| Compound | Space group | Method | Remark | Magnetic moment per atom [μB per atom] |
|---|---|---|---|---|
| tetragonal MgSiN$_2$ (magnesium silicon nitride) | P$\bar{4}$m2 | DFT (r2SCAN) | - | 0.00 |
| monoclinic Ag$_2$In$_2$TeSe$_3$ | C2 | r2SCAN+rVV10 | - | 0.00 |
| orthorhombic zinc lead phosphide (ZnPbP$_8$) | Cmcm | DFT (r2SCAN) | - | 0.00 |
| orthorhombic neodymium nickel germanide (NdNiGe$_3$) | Cmmm | DFT (r2SCAN) | 4f moments left out | 0.00 |
| orthorhombic lutetium tin sulfide (Lu$_2$SnS$_5$) | Imm2 | DFT (r2SCAN) | - | 0.00 |
| ZnI2 | Ibam | HSE06+D3 | - | 0.00 |
| hexagonal magnesium aluminum oxide (Mg$_3$AlO$_2$) | P6$_3$/mmc | DFT (r2SCAN) | - | 0.00 |
| tetragonal mercury zinc selenide (HgZn$_2$Se$_3$) | P4$_2$/mnm | DFT (r2SCAN) | - | 0.00 |